Calculated properties

formula; symmetry; system; method; remark; result
wurtzite AlN; P63mc; Ga on Al's site next to a vacancy of N, charge 0, spin 1/2, about C1 symmetry, nucleus: Al with 3 N at 1.88 to 1.91 Å, 3.09 Å from the atom with the most spin; DFT-HSE06; -; "²⁷Al C_Q 9.13 MHz; asymmetry parameter η 0.55; site spin magnetisation (Voronoi-cell integration) 0.123 electrons; atomic s spin population ρ_s (PAW sphere) 0.012 electrons; integrated p spin density inside the atomic PAW sphere 0.018 electrons; N_d↑ − N_d↓ in the atom's PAW sphere 0.008 electrons"
alpha-Al2O3; -; Vac_Al-Ga_Al pair, charge -1, spin 1, about C1 symmetry, nucleus: Al with 6 O at 1.83 to 1.96 Å, 1.87 Å from the atom with the most spin; PBEsol on HSE06 geometries; -; "²⁷Al C_Q -1.82 MHz; site spin magnetisation (Voronoi-cell integration) -0.004 electrons"
beta-Si3N4; P6_3/m; Ti_Si-Al_Si pair, charge 0, spin 1/2, about C1 symmetry, nucleus: Al with 4 N at 1.81 to 1.90 Å, part of the defect, 1.9 Å from the atom with the most spin; DFT-HSE06; -; "²⁷Al C_Q 7.79 MHz; asymmetry parameter η 0.54; site spin magnetisation (Voronoi-cell integration) -0.002 electrons; atomic s spin population ρ_s (PAW sphere) -0.002 electrons; integrated p spin density inside the atomic PAW sphere -0.004 electrons; N_d↑ − N_d↓ in the atom's PAW sphere 0.002 electrons"
hexagonal La2O3; P-3m1; N_O-Al_La pair, charge 0, spin 1/2, on the O site with 6 La at a mean 2.73 Å, about Cs symmetry, nucleus: Al with 4 O at 1.79 to 1.81 Å, part of the defect, 3.57 Å from the atom with the most spin; r²SCAN on HSE06 geometries; this charge is never the stable one; "²⁷Al C_Q 8.23 MHz; site spin magnetisation (Voronoi-cell integration) -0.001 electrons"
HfZrO4; Pc; Ti_Hf-Al_Zr pair, polar orthorhombic phase, Hf and Zr in alternate (001) planes, charge 0, spin 1/2, about C1 symmetry, nucleus: Al with 6 O at 1.92 to 1.98 Å, part of the defect, 1.97 Å from the atom with the most spin; DD-PBE0 on HSE06 geometries; a lower, rearranged state exists; "²⁷Al C_Q 3.36 MHz; site spin magnetisation (Voronoi-cell integration) -0.008 electrons"
m-HfO2; -; S_O-Al_Hf pair, charge 0, spin 1/2, on the O site with 3 Hf at a mean 2.08 Å, about C1 symmetry, nucleus: Al with 4 O at 1.76 to 2.09 Å and 1 S at 2.25 Å, part of the defect, 2.25 Å from the atom with the most spin; DD-PBE0 on HSE06 geometries; this charge is never the stable one; "²⁷Al C_Q -7.45 MHz; site spin magnetisation (Voronoi-cell integration) -0.003 electrons"
m-ZrO2; -; C_O-Al_Zr pair, charge +2, spin 1/2, on the O site with 3 Zr at a mean 2.09 Å, about C1 symmetry, nucleus: Al with 4 O at 1.81 to 1.94 Å and 1 C at 1.94 Å, part of the defect, 1.94 Å from the atom with the most spin; r²SCAN on HSE06 geometries; -; "²⁷Al C_Q -7.96 MHz; site spin magnetisation (Voronoi-cell integration) 0.031 electrons"